According to r2SCAN meta-GGA, monoclinic Co16Ge12Nb15Si4Ti in Pm has a shear modulus of 113 GPa and a Young's modulus of 287 GPa.
At the r2SCAN meta-GGA level, a neutral Se vacancy in La12BiMg3Al5Se27 in P3 shows a vacancy-induced Δμ_tot of 0.00 Bohr magnetons.
At the r2SCAN meta-GGA level, tetragonal Bi4Cs3O24Ra4RbTe4 in P-42m shows a magnetization M of 0.00 μB/atom.
According to r2SCAN meta-GGA, triclinic Ba7CuF48Ir8 in P1 has an atomic volume of 14.3 Å^3/atom.
At the band alignment in G0W0 (on r²SCAN's bands) level, monoclinic F2Ge4Se7 (001) in C2 shows a G0W0 ionization potential of the most stable surface of 8.13 eV and a G0W0 electron affinity of 5.16 eV.
According to r²SCAN+rVV10, monoclinic P2S6Sr2 in P21/c has an atomic volume of 23.6 Å^3/atom.
According to r2SCAN meta-GGA, orthorhombic barium metasilicate (BaSiO3) in Pnma has a bulk modulus of 76 GPa.
At the the study of adsorption in HSE06+D4 (starting from r²SCAN's structures) level, the (0001) surface of Ni3In2Se in R-3m shows an E_ads(H) from HSE06+D4 of -0.69 eV, an E_ads(S) from HSE06+D4 of -1.54 eV and a HSE06-D4 adsorption energy of H relative to that of S of 0.86 eV.